Formula  Symmetry  Case  Functional  Remark  Result  expt.
orthorhombic Sc7AlN8  Cmmm, orthorhombic  neutral missing Sc atom (v_Sc) (site 2 of 3), supercell size: 32 atoms  DFT-LDA  doubtful  total spin magnetic moment of the cell 0.452 μB; highest spin magnetic moment among all atomic sites 0.040 μB  -
orthorhombic HfZrCN  Pmn21, orthorhombic  (100)-oriented surface, film thickness 4.8 Å  r2SCAN+D3(BJ)  doubtful: it includes the strain energy of another functional's geometry  γ_surf 3.21 J/m^2  -
rhombohedral In2PSb  R3m, rhombohedral  neutral Sb-on-P antisite (Sb_P), supercell size: 28 atoms  GGA-PBE  -  DOS within ~0.4 eV of EF 0.040 states/eV per atom  -
tetragonal ThRh2Si2  I4/mmm, tetragonal  (100)-oriented surface, film thickness 6.1 Å  GGA-PBEsol  -  γ_surf 2.13 J/m^2  -
NbW3  Cmmm  -  revPBE  -  DOS within ~0.2 eV of EF 0.406 states/eV per atom  -
rhombohedral Si2CGe  R3m, rhombohedral  (11-20)-oriented surface, film thickness 10.1 Å  r²SCAN  doubtful: it includes the strain energy of another functional's geometry  γ_surf 0.52 J/m^2  -
cubic copper  Fm-3m, cubic  (110)-oriented surface, film thickness 5.1 Å  PBEsol+D3(BJ)  doubtful: it includes the strain energy of another functional's geometry  γ_surf 2.82 J/m^2  Cu (Fm-3m): mean surface energy = 1.7 J/m² (approximate, solid-vapour)
thallium fluoride-I  -  two-dimensional crystal, 2-layer  DFT-LDA  -  average electron effective mass 0.41 m₀  -
orthorhombic IrPtGe2  Pmn21, orthorhombic  (100)-oriented surface, film thickness 7.3 Å  GGA-PBE  -  calculated electronic band gap 0.00 eV  -
hexagonal Ba2AgAuBi2  P-6m2, hexagonal  -  SevenNet-0 (machine-learned potential)  -  formation energy from the elements -0.76 eV per atom  -
tetragonal ZrHfO4  I-4m2, tetragonal  Hf-site Bi (Bi_Hf), substitution level 1/5  GGA-PBE  -  total spin magnetic moment of the cell 1 μB; highest spin magnetic moment among all atomic sites 0.116 μB  -
NiAs-type SnCu  P63/mmc  (10-10) surface, 7.1 Å film  GGA-PBEsol  -  γ_surf 0.99 J/m^2  -
monoclinic Sc5InN6  C2/m, monoclinic  -  PET-MAD-S 1.6 (machine-learned potential)  without LO-TO splitting  highest-frequency Γ mode without LO–TO splitting 628 cm⁻¹  -
monoclinic BaAu2PbO4  C2/m, monoclinic  -  r²SCAN  doubtful  DOS within ~0.2 eV of EF 0.109 states/eV per atom  -
rhombohedral potassium tantalate  R3m, rhombohedral  -  GGA-PBE  doubtful  ⟨dNN⟩ 2.149 Å; average distance d_avg from Ta to the 3 nearest atoms 1.980 Å  -
HfZr  -  (11-20) slab, ca. 10 Å thick, outermost hafnium exchanged for gallium  GGA-PBE  -  ⟨dNN⟩ 2.977 Å; separation of the outermost nuclei along the surface normal 7.625 Å; dNN between a substituted site and the rest of the film 2.921 Å  -